Computed values

According to HSE06 ΔSCF on r2SCAN geometries, Sc on Si's site in beta-Si3N4 (P63/m) (charge -1, atom: N with 2 Si at 1.66 to 1.67 Å and 1 Sc at 1.99 Å, 2.0 Å from the defect) (remark: such values missed their lab check) has a ΔE_B(N 1s) relative to the same site in the perfect lattice of -1.90 eV and a N 1s core-level shift with respect to the site-averaged pristine bulk value of -1.80 eV.

At the B3LYP-D4/C-PCM with no outer waters level, aqueous [In(C5HF6O2)(H2O)4]²⁺ (octahedral, singlet, ligand bound by 2 carbonyl O; ligand, in any protonation state: hexafluoroacetylacetonate) shows a length of the O–H bond to the most positive H atom of 0.975 Å, a zero-point vibrational energy of 433.7 kJ/mol and an In coordination number of 6.

At the r2SCAN+rVV10//rev-vdW-DF2 level, an adlayer of CO on Al-terminated θ-CuAl2(001) (1.46 nm² cell) (remark: not checked against measurements; the surface itself rearranges; at best metastable in rev-vdW-DF2; lies above a mixture of thinner and denser layers in rev-vdW-DF2; may be too high, as it was run without spin) shows an integral adsorption energy per adsorbate at 8.2 nm⁻² (negative if bound) of -0.93 eV and an integral adsorption energy per adsorbate at 13.7 nm⁻² (negative if bound) of -0.64 eV.

At the r2SCAN+rVV10 with HSE06 band edges level, the point defect Oᵢ in monoclinic arsenic selenide (P2₁/c) (remark: a lower state may be missing) shows a zero-phonon line for hole capture in charge state -2 of 1.31 eV, a relaxation energy for hole capture in charge state -2 of 0.63 eV and a luminescence band width at 300 K for capture of a hole by the defect with charge -2 of 0.43 eV.

According to RPBE//rev-vdW-DF2, CH₂CHCHCH₂ on Si-terminated tetragonal MoSi₂(112) (remark: the same calculation in rev-vdW-DF2 missed its lab check) has an adsorption energy E_ads (negative = bound) of -1.43 eV and a formation energy ΔE_f with respect to gaseous CH₄ and H₂ of 3.64 eV.

According to transition-state theory on RPBE with PBEsol's prefactor, a single copper adatom on Ru(0001) whose surface layer is a quarter Cr (remark: not checked against measurements; the added element's arrangement is assumed) has a surface-diffusion hop rate per path, lowest-barrier direction, 25 °C of 2.4e+09 s⁻¹, a surface-diffusion hop rate per path, lowest-barrier direction, 100 °C of 9.1e+09 s⁻¹ and a surface-diffusion hop rate per path, lowest-barrier direction, 250 °C of 4.3e+10 s⁻¹.

According to ωB97M-V/SMD//B3LYP-D4, the fourth transition state in the aqueous cleavage of the Si-O bond of Si(OH)F2-OSiH3 (a cluster model of SiO2) by HF2⁻ (4 further explicit waters, etchant at 1 mol/L, associative path; at this point: Si-O breaks) has a Si-O Wiberg bond order (bond to the leaving group) of 0.07, an intrinsic atomic orbital partial charge on the central silicon atom of 2.03 e and an IAO-derived partial atomic charge on the O being displaced of -0.91 e.

According to r2SCAN-D4/SMD//B3LYP-D4, the aqueous cleavage of the Nb-N bond of NbO(OH)2-NHNbO(OH)2 (a cluster model of the oxidised surface of a nitride of Nb) by HF (3 further explicit waters, etchant at 1 mol/L, a path on which the metal first binds the new group) (remark: this method missed its lab check; includes the metal's uptake of water; the metal may hold too few waters; forms with a further bridge, which can be much lower, were left out) has a reactant-complex free energy at 25 °C, referenced to the free reactants of -47.0 kJ/mol, a relative free energy of the pre-cleavage intermediate carrying a new non-aqua ligand on the metal (25 °C, sum of isolated reactants set to zero) of -91.6 kJ/mol, a ΔG_TS2 (Nb-N breaking + H transfer, T = 25 °C, relative to the free reactants) of -56.1 kJ/mol and a ΔG of the product complex vs. separated reactants (25 °C) of -128.5 kJ/mol.

At the ωB97M-V//ωB97X-D3(BJ) level, the ligand-exchange pathway from MoOCl₄ + Al(C₂H₅)₃ to MoO(C₂H₅)Cl₃ + Al(C₂H₅)₂Cl in the gas phase shows an Eckart tunnelling correction κ for the highest-energy TS at 100 °C of 1, an Eckart tunnelling correction κ for the highest-energy TS at 200 °C of 1, an Eckart tunnelling correction κ for the highest-energy TS at 300 °C of 1 and an Eckart tunnelling correction κ for the highest-energy TS at 400 °C of 1.

According to HSE06-D3//r2SCAN+rVV10, H2 adsorbed on amorphous SiO2 with 4.1 Si-CH3 per nm² (coverage 0.69 per nm², intact) (remark: not checked against measurements; one small patch, and a learned potential made the glass) has an adsorption energy (negative if bound) of -0.12 eV.

At the rev-vdW-DF2//r2SCAN+rVV10 level, the reaction OH* + Hacac → acac* + H2O (Hacac = acetylacetone (enol)) on model native oxide of Mo: a-MoO₃, 4.1 OH nm⁻² (1.46 nm² supercell) (remark: r2SCAN+rVV10 missed its lab check on barriers; one patch of a glass that a learned potential made) shows a ΔE_TS (vs. separated reactants) of -0.43 eV.

At the HSE06 on r2SCAN geometries level, an O atom (bonded to 2 In, 1 Ga and 1 Zn; 3.85 Å from the defect) at interstitial H (charge -1; as H on metal; nearest metals In at 1.9 Å, Zn at 2.1 Å, Ga at 2.1 Å, Zn at 2.3 Å and In at 3.1 Å) in InGaZnO₄ in the amorphous phase (remark: such values missed their lab check; a learned potential made the glass; usually not the lowest form at this charge) shows a ¹⁷O quadrupole coupling C_Q (eQV_zz/h) of -3.43 MHz.

At the ωB97M-V/SMD//B3LYP-D4 with no outer waters level, [WO₂(C₆H₄NO₂)(OH)(H₂O)] dissolved in water (distorted octahedral, singlet, ligand bound by 1 carboxyl O and 1 ring N; ligand, in any protonation state: picolinate) shows a HOMO eigenvalue of -10.252 eV, an E(LUMO) (may correspond to a diffuse state) of -0.295 eV, a gas-to-solution transfer energy (continuum solvent model) of -159.7 kJ/mol and a dipole magnitude of 17.50 D.

According to DFT (r2SCAN), Mg/Ta co-substituted wurtzite AlN with cation-site fractions of 25% Mg and 12.5% Ta (zero pressure, one Al₃₀Mg₁₂Ta₆N₄₈ SQS) (remark: the same calculation in r2SCAN+rVV10 missed its lab check) has an ε_xx^∞ (x ⊥ c) of 4.73 and a high-frequency dielectric constant parallel to the c axis of 5.07.

According to r2SCAN+rVV10, the etch step *RhBr2 + *Br → RhBr3(g) (the Rh is an adatom, and takes Br from the terrace) on Rh(111) with 1.0 Br per nm² on its terrace (0.99 nm² cell) (remark: r2SCAN+rVV10's magnetism here may be an artefact) has a Bader charge of the reacting Br atom at the transition state of -0.34 e.

According to DFT (r2SCAN), Ru diffusing interstitially in titanium disilicide (TiSi₂) (Fddd) (axes labelled in order of increasing length, a to c) (remark: not checked against measurements) has a migration energy along [110] of 0.40 eV, an E_m (3D) of 0.53 eV and a dissolution energy of Ru at the rate-limiting saddle point (reference: bulk ruthenium) of 2.66 eV.